First-principles data

[PW6B95-D3(BJ)//ωB97X-D3(BJ)] gas-phase protolytic ligand exchange between HfI4 and (CH3)2NNH2 forming Hf(CH3N(CH3)NH)I3 and HI (remark: the same calculation in ωB97M-V missed its lab check on activation energies): 298 K enthalpy of the transition structure for elementary step 2 of 2 on the singlet PES relative to infinitely separated reactants = -4.7 kJ/mol
[PBEsol on r2SCAN geometries] monolayer of MoS2, then modified (S replaced by 2 O: 2.9 per nm²), recoil ejection of SO2 from the surface, kick along the outward normal to the group SO2 as a whole with ligands that it shared with its neighbours, which has 1 S-O and 1 O-Mo bonds to the surface and whose S lies 0.87 Å below the highest atom, 1.40 nm² cell at 0 K (remark: not checked against measurements): unrelaxed removal energy of neutral SO2 (all atoms fixed) = 3.06 eV
[rev-vdW-DF2] Al(CH3)3* → Al(CH3)2* + CH3* on the (111) face of Al3Sc, Al/Sc-terminated, with 8.6 CH3 nm⁻² preadsorbed, 1.16 nm² cell (remark: this method missed its lab check on clean surfaces' barriers; the barrier may be too high, as the path starts above the reactants' lowest state; it binds differently on the clean surface): transition-state destabilisation relative to the clean surface, both energies referenced to the gas (positive = less stable) = 2.25 eV
[rev-vdW-DF2] CH2NH/Ni2Al3(10-11) (Al-terminated) (remark: this method missed its lab check on binding energies): harmonic Gibbs free energy of adsorption at 10 Pa and 200 °C = -1.28 eV, harmonic Gibbs free energy of adsorption at 10 Pa and 300 °C = -1.01 eV, harmonic Gibbs free energy of adsorption at 10 Pa and 400 °C = -0.74 eV
[DFT (r2SCAN)] amorphous 5:1:3 indium-gallium-zinc oxide, In atom (bonded to 5 O; 2.97 Å from the defect) at two interstitial H from a split H2 (charge 0; as one H on metal and a hydroxyl; the metals nearest to either H are Zn at 1.7 Å, Zn at 2.0 Å, In at 2.5 Å, In at 2.6 Å and In at 2.6 Å) (remark: not checked against measurements; a learned potential made the glass; with the core hole its sign may differ): initial-state indium 1s core-electron binding energy minus its mean value in the film without defects = 0.36 eV, initial-state indium 1s core-electron binding energy minus that of the same atom without the defect = 0.06 eV
[optB88-vdW//rev-vdW-DF2] reaction Hf(NH3)Cp2Cl* → Hf(NH3)Cp2* + Cl* on Hf/N-terminated HfN(100) (remark: the same calculation in rev-vdW-DF2 missed its lab check): transition-state energy relative to the adsorbed reactant = 0.36 eV
[optB88-vdW//rev-vdW-DF2] reaction RhO(Cp)* → RhO* + (Cp)* on Rh(100) (remark: this method puts whole depositions too far uphill; a bond is so stretched that an adsorbate may be little more than its pieces): ΔE_rxn (species adsorbed separately) = -0.28 eV
[rev-vdW-DF2//r2SCAN+rVV10] GaF3(01-12) slab at its fivefold-coordinated site, ligand transfer F* + HI → I* + HF, which hands I to a top Ga atom (originally bonded to 5 F), 2.01 nm² cell (remark: r2SCAN+rVV10 missed its lab check on barriers; a barrierless path may exist; a lower path may exist; the saddle may be that of another motion): intrinsic barrier from the adsorbed state = 0.78 eV, ΔETS (relative to the separated reactants) = -0.05 eV, Ea,rev (from the adsorbed products) = 0.11 eV